Calculated properties

r²SCAN gives t-ZrO$_{2}$ (P42/nmc) with 3.12% N on the anion sites and 1.56% compensating O vacancies (per O site) (clamped to the polar phase's (001) plane at -2% biaxial strain, in its own lowest orientation, Zr32O61N2 cell) (remark: the same calculation in r2SCAN+rVV10 missed its lab check) an average low-frequency dielectric constant at constant strain of 46.9, a through-thickness static dielectric constant κ at constant strain, for a film with its fourfold axis along the normal of 19.4, a smallest principal component of the clamped static dielectric tensor of 19.4, a middle principal static relative permittivity at fixed strain of 52.5 and a highest principal static relative permittivity at constant strain of 68.8.